formula, symmetry, functional, configurational energy (I-42m ordering taken as zero) [meV atom⁻¹]
HfTi2Pt4Sb4, C2, PET-OMat-S (machine-learned potential), -2.430